{"compound": "monoclinic HfO2", "space_group": "P21/c, No. 14", "system": "B interstitial, net spin 1 μB at charge +2 and 0 μB at charge +1, in a metastable form at charge +1", "method": "DD-r2SCAN", "remark": "one charge is never the lowest (negative U); such barriers missed their lab check, and real ones can be far lower", "classical barrier to electron trapping by the defect in charge state +2, from configuration-coordinate curves [eV]": 0.20, "electron capture barrier from Marcus theory (initial charge state +2) [eV]": 0.11}
{"compound": "4H-SiC", "space_group": "P63mc, No. 186", "system": "defect pair of a Si vacancy and O incorporated on the C sublattice, on the hexagonal site of C and the quasi-cubic site of Si, net spin 2 μB at charge 0 and 1 μB at charge -1", "method": "DFT (r2SCAN)", "remark": "from an extrapolated curve; such barriers missed their lab check, and real ones can be far lower", "classical barrier to electron trapping by the defect in charge state 0, from configuration-coordinate curves [eV]": 0.52}